First-principles data

crystal, functional, remark, result
the reaction MoCl4* + SiCl3* → MoCl3* + SiCl4* on Si-terminated Mo5Si3(110), harmonic transition-state theory on optB88-vdW//rev-vdW-DF2, "the same calculation in rev-vdW-DF2 missed its lab check on barriers; a bond is so stretched that an adsorbate may be little more than its pieces; close to its periodic image, so may depend on the cell's size; the barrier may be far too high, as the path may not begin at the reactant's lowest pose; the path's real top is probably higher; only an estimate, as no saddle converged", log10 of the forward reaction rate per site in s⁻¹ at unit coverages and 200 °C -7.4; log10 of the forward reaction rate per site in s⁻¹ at unit coverages and 300 °C -3.8; log10 of the forward reaction rate per site in s⁻¹ at unit coverages and 400 °C -1.3
CH3N(CH)CH3(ads) → N(CH3)2(ads) + CH(ads) on Al/Cu-terminated θ CuAl2(101), harmonic transition-state theory on rev-vdW-DF2, this method missed its lab check on barriers, "log10 of the forward rate constant in s⁻¹ at 200 °C 4.9; log10 of the forward rate constant in s⁻¹ at 300 °C 6.5; log10 of the forward rate constant in s⁻¹ at 400 °C 7.6; log10 of the site-normalized backward rate constant in s⁻¹ at unit coverages, 300 °C 0.7"